First-principles data

Task: estimate the DFT (PBEsol) result for ordered W0.5Mo0.5O3 (P4212) (remark: doubtful).
Answer: mh* (harmonic average over directions) 1.762 m_0

Task: estimate the MACE-MPA-0 (machine-learned potential) result for Ag3Cu3Sn2 (Pmm2) (at 2.5 GPa).
Answer: cell volume per atom 17 Å3/atom

Task: estimate the PET-MAD-S 1.6 (machine-learned potential) result for a two-dimensional crystal of WSeTe (+2.4% biaxial strain in its plane).
Answer: total energy per atom referenced to zero strain 10.40 meV atom⁻¹ and mean in-plane stress (σxx + σyy)/2 (negative in compression) 2.028 N/m

Task: estimate the r2SCAN meta-GGA result for willemite-II trisilicon tetranitride (at 15 GPa).
Answer: unit cell dimension a 6.335 angstrom, density 3.665 g cm⁻³ and average nearest-neighbor distance 1.716 angstrom
Experiment gives Si3N4 (P63/m) at ambient pressure a density of 3.2 g/cm³ (ceramic, hot-pressed, >95% Si3N4).

Task: estimate the DFT (PBEsol) result for Ti4CN3 (C2/m) (+1.2% biaxial strain in the (001) plane).
Answer: unit cell dimension a 10.04 angstrom, unit-cell edge length b 3.023 angstrom, lattice parameter c 5.144 angstrom, density 5.305 g cm⁻³, average nearest-neighbor distance 2.105 angstrom and minimum distance from N to its nearest neighbors 2.106 angstrom

Task: estimate the PBE+D3(BJ) result for InGa3P2As2 (Pmm2) (-0.5% biaxial strain in the (001) plane).
Answer: calculated band-gap energy 0.7 eV

Task: estimate the r2SCAN meta-GGA result for BaCaSn2O6 (P4/mmm).
Answer: cell volume per atom 14 Å3/atom

Task: estimate the DFT (PBEsol) result for Fe4Co3Mn (Im-3m).
Answer: lowest Γ-point phonon frequency excluding acoustic modes (imaginary reported as negative) 171.2 cm-1